Relaxed structures from a DFT study of interstitial H near the interface of SiO2 on Ge(001)

They can include metastable forms and reference structures, such as a clean host or a free molecule. Learned potentials proposed many of the starting structures, and made any amorphous part.

A periodic cell (Ge96H5O71Si30, charge +1), relaxed in HSE06:
202
Lattice="11.3532 0 0 0 11.3532 0 -0.0758 -0.4005 28.642" pbc="T T T"
O 0.021 5.675 0.409
O 5.618 11.211 0.359
Ge 9.817 10.131 0.613
Ge 6.926 6.893 0.775
Ge 10.153 4.27 0.939
Ge 6.676 1.101 1.035
Ge 3.652 3.681 1.034
Ge 2.005 1.839 1.086
Ge 4.502 10.037 1.052
Ge 1.229 6.901 1.243
Ge 8.388 5.503 2.181
Ge 11.131 8.616 2.185
Ge 0.065 2.702 2.319
Ge 5.662 8.343 2.323
Ge 8.429 11.271 2.266
Ge 5.455 2.712 2.364
Ge 2.85 11.288 2.366
Ge 2.748 5.449 2.452
Ge 9.823 7.016 3.607
Ge 9.88 1.311 3.674
Ge 7.012 4.096 3.67
Ge 4.209 6.949 3.73
Ge 1.334 9.847 3.665
Ge 7.1 9.777 3.727
Ge 4.213 1.264 3.883
Ge 1.311 4.123 3.888
Ge 8.452 2.714 5.104
Ge 5.639 5.535 5.13
Ge 11.22 5.619 5.134
Ge 2.745 8.393 5.09
Ge 8.471 8.363 5.148
Ge 11.29 11.245 5.118
Ge 2.768 2.69 5.241
Ge 5.666 11.178 5.181
Ge 9.828 4.166 6.54
Ge 4.173 9.784 6.543
Ge 9.892 9.8 6.548
Ge 1.325 1.281 6.596
Ge 7.066 1.283 6.564
Ge 4.216 4.134 6.58
Ge 1.338 6.992 6.553
Ge 7.032 6.96 6.557
Ge 5.63 2.699 7.982
Ge 11.265 2.744 7.95
Ge 2.77 5.557 7.961
Ge 8.432 5.554 7.991
Ge 5.594 8.368 7.95
Ge 11.293 8.401 7.996
Ge 2.76 11.208 7.973
Ge 8.47 11.212 7.969
Ge 4.19 1.27 9.384
Ge 9.872 1.31 9.361
Ge 1.353 4.129 9.385
Ge 7.034 4.127 9.41
Ge 4.191 6.964 9.384
Ge 9.861 6.968 9.409
Ge 1.35 9.819 9.42
Ge 7.011 9.793 9.362
Ge 11.276 -0.076 10.799
Ge 2.768 2.686 10.8
Ge 8.457 2.688 10.795
Ge 5.6 5.542 10.806
Ge 11.296 5.543 10.811
Ge 2.791 8.393 10.791
Ge 8.417 8.4 10.803
Ge 5.601 11.196 10.798
Ge 7.038 1.254 12.194
Ge 4.203 4.092 12.208
Ge 9.89 4.079 12.213
Ge 1.378 6.988 12.191
Ge 6.996 6.98 12.233
Ge 4.182 9.797 12.248
Ge 9.813 9.883 12.183
Ge 1.348 1.292 12.263
Ge 11.291 8.494 13.496
Ge 5.639 2.646 13.605
Ge 2.794 5.53 13.584
Ge 8.442 5.509 13.554
Ge 2.739 -0.165 13.678
Ge 8.398 -0.118 13.702
Ge 11.284 2.689 13.712
Ge 5.566 8.379 13.697
Ge 9.916 6.989 14.8
Ge 4.175 1.269 15.041
Ge 7.072 4.069 14.991
Ge 1.333 4.214 15.06
Ge 4.13 6.948 15.096
Ge 1.328 9.757 15.109
Ge 6.965 9.792 15.142
Ge 9.841 1.272 15.158
Ge 0.37 6.178 16.196
Ge 3.034 3.005 16.303
Ge 5.476 5.304 16.328
Ge 2.225 7.849 16.343
Ge 8.687 8.459 16.257
Ge 8.787 3.069 16.419
Ge 5.531 -0.106 16.537
Ge 11 10.91 16.506
H 9.871 4.139 16.559
O 9.931 9.553 16.818
O 4.218 4.192 16.867
O 6.625 1.005 17.362
O 8.257 7.634 17.743
O 2.435 2.339 17.837
O 6.437 5.692 17.773
O 10.865 6.04 17.751
H 2.522 8.179 17.803
O 4.6 10.442 17.832
O 8.362 2.727 18.107
O 5.704 8.105 18.125
O 11.283 -0.011 18.204
Si 6.926 7.082 18.445
Si 7.043 1.945 18.611
O 1.26 4.501 18.746
Si 5.172 9.394 18.933
O 5.877 2.973 19.001
Si 2.223 3.275 19.132
Si 0.147 5.585 19.161
O 8.959 10.578 19.352
Si 10.56 10.742 19.529
O 3.575 3.949 19.663
O 6.41 10.009 19.739
O 0.817 6.874 19.877
O 11.086 9.261 19.89
O 7.301 1.104 19.957
O 7.264 7.012 20.046
O 4.061 8.893 19.974
Si 5.075 3.738 20.148
O 10.393 4.91 20.105
Si 7.641 10.907 20.21
O 1.634 2.409 20.361
O 5.616 5.202 20.474
O 10.861 0.386 20.764
Si 0.511 8.188 20.766
Si 6.893 5.877 21.147
O 9.56 2.634 21.219
Si 9.582 4.246 21.318
O 8.081 4.804 21.286
O 1.871 8.876 21.312
Si 3.41 8.403 21.358
O 3.387 6.781 21.496
O 5.102 2.971 21.574
O 1.696 4.551 21.849
O 7.864 10.65 21.782
Si 10.455 1.456 21.89
Si 1.632 2.906 21.904
O 11.075 7.681 22.097
Si 2.684 5.695 22.48
O 0.37 2.179 22.575
O 6.499 6.39 22.645
O 4.193 9.093 22.596
O 10.313 4.622 22.721
O 2.885 2.435 22.791
Si 4.256 3.276 22.919
O 9.68 0.677 23.08
Si 8.195 0.068 23.159
O 3.881 4.839 23.17
O 7.191 1.308 23.405
O 1.776 6.578 23.492
O 4.872 0.155 23.563
Si 0.38 7.411 23.553
Si 4.36 10.02 23.906
Si 5.81 1.283 24.227
O 5.113 2.731 24.153
Si 9.92 5.173 24.173
O 8.335 5.361 24.16
Si 7.061 6.326 24.166
O 0.633 8.848 24.235
O 7.98 10.369 24.365
O 10.698 6.559 24.451
O 7.532 7.808 24.558
O 2.919 10.198 24.601
O 5.495 9.4 24.893
Si 7.093 9.251 25.112
Si 1.64 9.518 25.283
O 10.234 4.168 25.414
O 6.133 5.729 25.38
O 6.105 1.017 25.807
O 8.317 2.44 26.095
O 2.215 8.338 26.239
O 0.807 10.588 26.18
Si 9.197 3.707 26.565
H 9.651 7.927 26.617
O 7.501 9.291 26.692
Si 6.88 2.06 26.764
O 6.018 3.447 26.849
Si 6.53 4.986 26.778
O 8.162 4.915 26.943
Si 8.648 8.511 27.533
Si 2.425 8.365 27.824
Si 0.807 10.873 27.773
O 10.025 3.331 27.908
O 1.658 0.863 28.059
H 0.187 5.132 28.124
O 5.936 5.76 28.08
O 7.211 1.482 28.222
H 3.916 3.652 28.24
O 3.926 8.735 28.25
O 1.967 6.92 28.382
O 10.742 -0.319 28.525
O 1.467 9.531 28.46
O 8.073 7.412 28.551

A periodic cell (Ge96H5O71Si30, charge +1), relaxed in HSE06:
202
Lattice="11.3532 0 0 0 11.3532 0 -0.0758 -0.4005 28.642" pbc="T T T"
O 0.085 5.624 0.291
O 6.327 10.623 0.406
Ge 9.669 10.101 0.681
Ge 6.836 6.835 0.823
Ge 10.334 4.364 0.861
Ge 3.616 3.671 0.973
Ge 6.882 1.064 1.068
Ge 1.972 1.826 1.063
Ge 1.166 6.78 1.074
Ge 4.642 9.878 1.053
Ge 8.501 5.515 2.084
Ge 11.133 8.532 2.083
Ge 0.077 2.738 2.328
Ge 5.431 2.658 2.271
Ge 2.966 11.307 2.287
Ge 2.718 5.454 2.401
Ge 8.571 -0.024 2.462
Ge 5.629 8.199 2.466
Ge 7.051 4.098 3.549
Ge 1.359 9.828 3.538
Ge 9.824 7.024 3.591
Ge 9.975 1.403 3.793
Ge 4.126 6.87 3.808
Ge 7.092 9.777 3.751
Ge 4.242 1.266 3.88
Ge 1.34 4.128 3.882
Ge 8.447 2.769 5.111
Ge 5.656 5.474 5.102
Ge 11.231 5.623 5.115
Ge 2.699 8.392 5.084
Ge 8.487 8.36 5.149
Ge 0.022 11.231 5.1
Ge 2.786 2.695 5.234
Ge 5.667 11.176 5.199
Ge 9.837 4.193 6.547
Ge 7.04 6.935 6.532
Ge 4.158 9.774 6.533
Ge 9.931 9.797 6.525
Ge 1.369 1.269 6.6
Ge 7.081 1.295 6.557
Ge 4.245 4.108 6.588
Ge 1.323 6.989 6.561
Ge 11.275 2.736 7.931
Ge 2.785 5.552 7.944
Ge 5.595 8.349 7.924
Ge 8.498 11.213 7.943
Ge 5.646 2.685 8.001
Ge 8.44 5.562 8.001
Ge 11.293 8.395 8.008
Ge 2.781 11.2 7.991
Ge 7.025 9.785 9.33
Ge 4.208 1.258 9.401
Ge 9.884 1.307 9.353
Ge 1.366 4.12 9.369
Ge 7.047 4.125 9.416
Ge 4.199 6.958 9.378
Ge 9.862 6.969 9.424
Ge 1.358 9.812 9.425
Ge 11.281 -0.082 10.795
Ge 2.776 2.682 10.799
Ge 8.47 2.68 10.794
Ge 5.606 5.541 10.807
Ge 11.308 5.531 10.805
Ge 2.799 8.382 10.793
Ge 8.415 8.4 10.803
Ge 5.624 11.18 10.795
Ge 7.048 1.248 12.196
Ge 4.209 4.091 12.207
Ge 9.905 4.067 12.211
Ge 1.384 6.975 12.193
Ge 6.998 6.979 12.24
Ge 4.2 9.783 12.245
Ge 9.817 9.876 12.179
Ge 1.352 1.286 12.258
Ge 8.45 5.499 13.545
Ge 11.286 8.477 13.494
Ge 5.645 2.648 13.605
Ge 2.802 5.525 13.592
Ge 2.745 -0.179 13.659
Ge 8.408 -0.129 13.7
Ge 11.294 2.678 13.716
Ge 5.574 8.377 13.718
Ge 9.908 6.976 14.806
Ge 4.165 1.267 15.019
Ge 7.087 4.069 14.993
Ge 1.338 4.208 15.066
Ge 4.137 6.94 15.114
Ge 1.34 9.738 15.091
Ge 9.849 1.251 15.155
Ge 6.98 9.797 15.161
Ge 0.359 6.162 16.205
Ge 3.04 2.997 16.304
Ge 5.499 5.305 16.347
Ge 2.219 7.835 16.349
Ge 8.684 8.437 16.284
Ge 8.799 3.051 16.413
Ge 5.524 -0.083 16.52
H 9.895 4.108 16.55
Ge 11.014 10.879 16.486
O 4.253 4.163 16.839
O 9.974 9.498 16.806
O 6.542 1.08 17.369
O 10.837 5.993 17.748
O 6.423 5.689 17.821
O 8.255 7.627 17.782
H 2.507 8.184 17.806
O 4.576 10.433 17.779
O 2.456 2.359 17.852
O 8.37 2.715 18.099
O 5.703 8.105 18.112
O -0.043 -0.052 18.182
Si 6.915 7.085 18.483
Si 7.022 1.992 18.617
O 1.213 4.472 18.795
Si 5.145 9.399 18.892
O 5.924 3.078 19.038
Si 2.255 3.302 19.146
Si 0.107 5.575 19.176
O 8.922 10.634 19.247
Si 10.522 10.753 19.492
O 3.594 4.064 19.593
O 6.374 10.033 19.698
O 0.765 6.894 19.848
O 7.257 1.123 19.948
O 4.014 8.896 19.91
O 10.977 9.269 19.929
O 10.357 4.937 20.149
O 7.221 7.041 20.093
Si 7.619 10.924 20.148
Si 5.06 3.803 20.165
O 1.767 2.4 20.395
O 5.595 5.235 20.619
O 10.813 0.441 20.691
Si 0.453 8.193 20.757
O 9.509 2.667 21.242
Si 6.88 5.94 21.246
Si 3.357 8.425 21.297
O 1.82 8.9 21.254
Si 9.557 4.277 21.374
O 8.069 4.867 21.37
O 4.982 2.951 21.539
O 3.346 6.807 21.465
O 7.897 10.628 21.701
O 1.7 4.56 21.838
Si 10.427 1.476 21.856
Si 1.645 2.914 21.926
O 11.062 7.66 22.102
O 0.352 2.189 22.527
Si 2.68 5.714 22.466
O 4.141 9.147 22.511
O 10.296 4.617 22.78
O 6.529 6.483 22.752
O 2.843 2.483 22.908
Si 4.234 3.301 22.93
O 9.684 0.656 23.038
Si 8.203 0.034 23.088
O 3.892 4.876 23.153
O 7.192 1.271 23.324
O 4.827 0.206 23.482
O 1.776 6.581 23.49
Si 0.375 7.4 23.557
Si 4.314 10.069 23.819
Si 5.814 1.29 24.148
O 5.168 2.764 24.113
Si 9.918 5.175 24.238
O 8.338 5.402 24.239
O 0.636 8.84 24.223
Si 7.052 6.343 24.295
O 7.981 10.307 24.261
O 10.707 6.561 24.477
O 2.889 10.237 24.544
O 7.477 7.802 24.825
O 5.455 9.427 24.777
Si 7.035 9.316 25.101
Si 1.643 9.526 25.258
O 10.225 4.161 25.468
O 6.117 5.657 25.462
O 6.113 0.978 25.719
O 8.322 2.415 26.064
O 2.263 8.375 26.222
O 0.797 10.575 26.155
Si 9.203 3.664 26.615
Si 6.901 1.979 26.71
H 10.329 7.665 26.694
O 7.312 9.69 26.658
Si 6.517 4.891 26.849
O 6.025 3.339 26.889
O 8.146 4.855 27.022
H 10.243 7.492 27.414
Si 0.725 10.813 27.749
Si 2.485 8.402 27.807
O 9.933 3.175 27.966
O 1.472 0.854 28.076
O 7.216 1.258 28.12
H 3.868 3.633 28.176
O 5.882 5.56 28.194
O 4.011 8.842 28.153
Si 7.477 9.318 28.191
O 2.15 6.966 28.428
O 7.336 7.754 28.432
O 10.596 10.834 28.382
O 1.508 9.548 28.456

A periodic cell (Ge96H5O71Si30, net moment 1 μB), relaxed in HSE06:
202
Lattice="11.3532 0 0 0 11.3532 0 -0.0758 -0.4005 28.642" pbc="T T T"
O 11.25 5.83 0.427
O 5.656 11.219 0.416
Ge 9.841 10.108 0.643
Ge 6.927 6.846 0.813
Ge 9.622 3.631 0.939
Ge 6.712 1.123 1.069
Ge 1.991 1.83 1.124
Ge 3.643 3.67 1.07
Ge 1.175 6.845 1.144
Ge 4.523 10.04 1.063
Ge 8.425 5.442 2.165
Ge 11.181 8.588 2.176
Ge 0.032 2.686 2.324
Ge 5.645 8.31 2.332
Ge 8.454 11.268 2.288
Ge 5.466 2.725 2.39
Ge 2.699 5.462 2.426
Ge 2.86 11.278 2.384
Ge 9.823 7.009 3.578
Ge 9.912 1.279 3.717
Ge 7.005 4.128 3.69
Ge 4.177 6.923 3.731
Ge 1.333 9.837 3.676
Ge 7.091 9.764 3.719
Ge 4.22 1.262 3.892
Ge 1.292 4.121 3.869
Ge 8.445 2.704 5.097
Ge 5.614 5.529 5.148
Ge 11.206 5.615 5.121
Ge 8.472 8.348 5.133
Ge 2.737 8.379 5.095
Ge 2.754 2.69 5.23
Ge 5.666 11.167 5.186
Ge 11.291 11.21 5.156
Ge 9.823 4.158 6.533
Ge 4.168 9.772 6.543
Ge 1.329 1.273 6.599
Ge 7.066 1.277 6.564
Ge 4.199 4.121 6.589
Ge 1.325 6.977 6.553
Ge 7.026 6.958 6.552
Ge 9.88 9.772 6.563
Ge 11.262 2.739 7.946
Ge 5.624 2.689 7.982
Ge 2.758 5.548 7.965
Ge 8.426 5.546 7.985
Ge 5.594 8.364 7.952
Ge 11.286 8.381 8.006
Ge 2.762 11.201 7.976
Ge 8.466 11.205 7.971
Ge 4.189 1.262 9.388
Ge 9.87 1.306 9.36
Ge 1.345 4.121 9.388
Ge 7.029 4.12 9.406
Ge 4.187 6.958 9.381
Ge 9.853 6.953 9.415
Ge 1.345 9.811 9.417
Ge 7.007 9.789 9.364
Ge 11.274 -0.081 10.796
Ge 2.765 2.679 10.8
Ge 8.454 2.685 10.793
Ge 5.596 5.537 10.804
Ge 11.289 5.532 10.817
Ge 2.788 8.389 10.79
Ge 8.413 8.393 10.803
Ge 5.6 11.191 10.803
Ge 7.037 1.251 12.194
Ge 4.2 4.087 12.206
Ge 9.885 4.072 12.217
Ge 1.375 6.983 12.189
Ge 6.992 6.975 12.233
Ge 4.179 9.792 12.249
Ge 9.81 9.879 12.18
Ge 1.345 1.288 12.263
Ge 11.289 8.491 13.492
Ge 5.637 2.644 13.605
Ge 2.792 5.527 13.582
Ge 8.438 5.506 13.555
Ge 2.737 -0.169 13.677
Ge 8.397 -0.121 13.7
Ge 11.282 2.683 13.712
Ge 5.564 8.376 13.698
Ge 9.914 6.987 14.798
Ge 4.172 1.267 15.041
Ge 7.069 4.067 14.993
Ge 1.331 4.211 15.059
Ge 4.129 6.944 15.095
Ge 1.326 9.754 15.106
Ge 6.964 9.789 15.142
Ge 9.84 1.267 15.158
Ge 0.37 6.178 16.189
Ge 3.032 3.004 16.301
Ge 5.474 5.302 16.328
Ge 2.225 7.847 16.339
Ge 8.688 8.459 16.257
Ge 8.786 3.065 16.417
Ge 5.53 -0.106 16.535
Ge 11 10.906 16.504
H 9.87 4.134 16.563
O 9.928 9.553 16.83
O 4.216 4.188 16.872
O 6.621 1.006 17.366
O 10.868 6.055 17.749
O 8.254 7.633 17.744
O 2.427 2.345 17.838
O 6.432 5.693 17.777
H 2.516 8.174 17.802
O 4.6 10.447 17.837
O 8.362 2.726 18.109
O 5.701 8.107 18.124
O 11.29 -0.01 18.203
Si 6.922 7.083 18.445
Si 7.042 1.947 18.612
O 1.261 4.516 18.747
Si 5.175 9.397 18.934
O 5.878 2.979 19.002
Si 2.22 3.285 19.13
Si 0.144 5.597 19.158
O 8.964 10.59 19.35
Si 10.565 10.751 19.528
O 3.573 3.953 19.662
O 6.419 10.009 19.733
O 0.811 6.882 19.884
O 11.088 9.272 19.898
O 7.296 1.107 19.959
O 7.257 7.019 20.046
O 4.07 8.898 19.981
Si 5.074 3.744 20.147
O 10.384 4.915 20.089
Si 7.645 10.911 20.21
O 1.627 2.422 20.36
O 5.61 5.209 20.474
O 10.864 0.4 20.76
Si 0.514 8.198 20.774
Si 6.887 5.885 21.15
O 9.558 2.645 21.216
Si 9.578 4.257 21.309
O 8.075 4.809 21.276
O 1.878 8.887 21.309
Si 3.416 8.41 21.365
O 3.388 6.787 21.497
O 5.1 2.976 21.571
O 1.696 4.561 21.848
O 7.871 10.65 21.779
Si 10.453 1.467 21.888
Si 1.629 2.917 21.904
O 11.082 7.7 22.106
Si 2.685 5.704 22.484
O 0.367 2.192 22.574
O 6.492 6.396 22.645
O 4.199 9.095 22.603
O 10.317 4.646 22.7
O 2.883 2.442 22.785
Si 4.256 3.28 22.918
O 9.68 0.683 23.074
Si 8.196 0.071 23.157
O 3.881 4.843 23.168
O 7.191 1.313 23.388
O 1.779 6.588 23.493
O 4.876 0.158 23.556
Si 0.384 7.424 23.566
Si 4.365 10.025 23.915
O 5.113 2.732 24.148
O 8.338 5.376 24.134
Si 5.815 1.286 24.222
Si 9.922 5.182 24.161
Si 7.062 6.335 24.168
O 0.644 8.858 24.246
O 10.697 6.567 24.447
O 7.983 10.377 24.363
O 7.531 7.82 24.549
O 2.923 10.207 24.601
O 5.504 9.411 24.899
Si 7.103 9.258 25.124
Si 1.651 9.524 25.302
O 10.235 4.152 25.371
O 6.141 5.732 25.379
O 6.118 1.017 25.794
O 8.331 2.439 26.096
O 2.233 8.343 26.244
O 0.821 10.596 26.193
Si 9.228 3.708 26.556
H 9.609 7.869 26.66
O 7.519 9.301 26.694
Si 6.892 2.058 26.76
O 6.029 3.443 26.833
Si 6.546 4.982 26.779
O 8.177 4.912 26.918
Si 8.637 8.506 27.573
Si 2.471 8.379 27.833
Si 0.819 10.866 27.794
O 10.095 3.362 27.873
O 1.671 0.85 28.088
O 5.952 5.745 28.081
O 7.206 1.462 28.209
O 3.965 8.836 28.2
H 3.916 3.609 28.268
H 0.084 4.927 28.291
O 2.112 6.933 28.418
O 10.746 -0.332 28.532
O 1.473 9.516 28.464
O 7.999 7.474 28.614

A periodic cell (Ge96H5O71Si30, net moment 1 μB), relaxed in HSE06:
202
Lattice="11.3532 0 0 0 11.3532 0 -0.0758 -0.4005 28.642" pbc="T T T"
O 8.233 8.087 0.026
O 0.01 5.715 0.392
O 5.658 11.223 0.404
Ge 7.073 6.97 0.795
Ge 9.933 10.054 0.85
Ge 10.323 4.37 0.872
Ge 6.72 1.111 1.067
Ge 2.031 1.833 1.136
Ge 3.693 3.666 1.08
Ge 1.201 6.777 1.147
Ge 4.551 10.034 1.079
Ge 8.503 5.492 2.152
Ge 0.092 2.748 2.321
Ge 5.722 8.343 2.343
Ge 11.301 8.531 2.288
Ge 8.459 11.301 2.343
Ge 5.508 2.721 2.404
Ge 2.766 5.46 2.441
Ge 2.904 11.285 2.401
Ge 9.872 7.005 3.639
Ge 9.933 1.358 3.703
Ge 7.072 4.143 3.662
Ge 4.242 6.947 3.727
Ge 1.42 9.851 3.733
Ge 7.125 9.79 3.77
Ge 4.26 1.273 3.915
Ge 1.361 4.13 3.901
Ge 8.497 2.76 5.123
Ge 5.681 5.551 5.134
Ge 2.826 8.399 5.134
Ge 11.333 11.262 5.134
Ge 11.267 5.617 5.16
Ge 8.519 8.37 5.165
Ge 5.701 11.19 5.225
Ge 2.807 2.703 5.263
Ge 1.365 1.293 6.618
Ge 7.112 1.311 6.575
Ge 4.261 4.149 6.593
Ge 9.874 4.186 6.578
Ge 1.383 7.002 6.569
Ge 7.071 6.974 6.571
Ge 4.225 9.793 6.595
Ge 9.932 9.816 6.562
Ge 5.668 2.714 7.999
Ge 11.303 2.754 7.975
Ge 2.81 5.567 7.978
Ge 8.468 5.575 8.014
Ge -0.02 8.414 8.009
Ge 5.646 8.376 7.984
Ge 2.795 11.219 8
Ge 8.509 11.232 7.982
Ge 4.224 1.288 9.403
Ge 9.907 1.324 9.382
Ge 1.389 4.144 9.405
Ge 7.068 4.142 9.425
Ge 4.225 6.977 9.404
Ge 9.895 6.99 9.429
Ge 1.379 9.833 9.44
Ge 7.055 9.811 9.383
Ge 5.633 -0.144 10.813
Ge 11.305 -0.064 10.819
Ge 2.796 2.699 10.821
Ge 8.487 2.703 10.811
Ge -0.028 5.559 10.828
Ge 5.629 5.551 10.821
Ge 2.819 8.407 10.809
Ge 8.455 8.421 10.828
Ge 7.068 1.266 12.208
Ge 4.227 4.108 12.223
Ge 9.916 4.096 12.229
Ge 1.401 7.008 12.21
Ge 7.022 6.993 12.241
Ge 9.844 9.905 12.209
Ge 1.369 1.308 12.284
Ge 4.206 9.815 12.263
Ge 11.314 8.514 13.522
Ge 5.659 2.654 13.61
Ge 2.814 5.547 13.597
Ge 8.461 5.524 13.567
Ge 2.758 -0.151 13.698
Ge 8.427 -0.098 13.724
Ge 11.301 2.702 13.733
Ge 5.586 8.387 13.702
Ge 9.929 7.007 14.816
Ge 7.082 4.078 14.992
Ge 4.193 1.291 15.055
Ge 1.351 4.232 15.07
Ge 4.145 6.966 15.109
Ge 1.348 9.778 15.14
Ge 6.987 9.796 15.138
Ge 9.857 1.295 15.195
Ge 0.38 6.192 16.204
Ge 3.048 3.027 16.317
Ge 5.488 5.315 16.325
Ge 8.703 8.478 16.278
Ge 8.78 3.09 16.447
Ge 2.239 7.859 16.363
Ge 5.545 -0.114 16.52
Ge 11.02 10.933 16.543
H 9.859 4.161 16.614
O 9.946 9.576 16.832
O 4.215 4.228 16.899
O 6.661 0.972 17.352
O 6.504 5.707 17.732
O 10.844 6.068 17.748
O 2.403 2.348 17.831
O 8.263 7.699 17.785
H 2.532 8.172 17.828
O 4.608 10.432 17.81
O 8.312 2.758 18.13
O 5.69 8.083 18.148
O 11.285 -0.012 18.254
Si 6.94 7.089 18.453
Si 7.005 1.938 18.601
O 1.241 4.53 18.718
O 5.781 2.916 18.947
Si 5.158 9.39 18.926
Si 2.158 3.276 19.125
Si 0.106 5.585 19.156
O 8.928 10.633 19.354
Si 10.53 10.735 19.559
O 3.507 3.904 19.709
O 6.39 10.004 19.743
O 0.753 6.859 19.913
O 4.015 8.914 19.944
O 10.991 9.227 19.896
O 7.238 1.12 19.964
Si 5.033 3.713 20.111
O 10.355 4.867 20.069
O 7.269 6.984 20.054
Si 7.604 10.929 20.216
O 1.504 2.442 20.343
O 5.589 5.189 20.334
O 10.853 0.327 20.829
Si 0.445 8.184 20.783
Si 6.853 5.804 21.093
O 9.555 2.586 21.194
O 8.031 4.717 21.216
Si 9.545 4.199 21.284
Si 3.351 8.43 21.325
O 1.812 8.898 21.27
O 3.343 6.806 21.463
O 5.129 3.01 21.567
O 7.829 10.681 21.785
Si 10.435 1.431 21.923
Si 1.576 2.928 21.892
O 1.634 4.575 21.853
O 11.04 7.703 22.137
Si 2.644 5.721 22.458
O 0.348 2.172 22.6
O 6.402 6.214 22.596
O 4.111 9.16 22.55
O 2.874 2.452 22.704
O 10.258 4.595 22.686
Si 4.234 3.303 22.885
O 9.623 0.693 23.114
O 3.841 4.859 23.129
Si 8.127 0.098 23.171
O 7.121 1.339 23.401
O 1.772 6.623 23.479
O 4.787 0.211 23.566
Si 0.352 7.407 23.589
Si 4.241 10.078 23.873
O 5.055 2.771 24.147
O 8.328 5.41 24.127
Si 7.01 6.306 24.099
Si 5.745 1.32 24.24
Si 9.897 5.129 24.158
O 7.355 7.862 24.264
O 0.561 8.823 24.32
O 7.858 10.4 24.362
O 10.708 6.49 24.451
O 2.791 10.251 24.544
O 5.352 9.429 24.857
Si 6.947 9.23 25.002
Si 1.589 9.531 25.33
O 10.194 4.084 25.359
O 6.165 5.755 25.389
O 6.036 1.067 25.818
O 8.288 2.413 26.09
O 0.763 10.584 26.249
H 8.801 7.026 26.284
O 2.26 8.391 26.261
Si 9.225 3.643 26.58
O 7.351 9.097 26.56
Si 6.852 2.084 26.779
Si 6.585 5.013 26.789
O 6.017 3.493 26.87
O 8.204 4.867 26.949
Si 8.54 8.162 27.159
H 9.788 8.965 27.241
Si 0.803 10.851 27.849
O 10.008 3.233 27.924
Si 2.474 8.373 27.854
O 1.65 0.846 28.116
O 6.08 5.873 28.072
O 7.177 1.497 28.229
H 3.969 3.625 28.285
O 3.975 8.785 28.252
O 2.071 6.925 28.403
O 1.5 9.519 28.505
O 10.751 -0.378 28.638
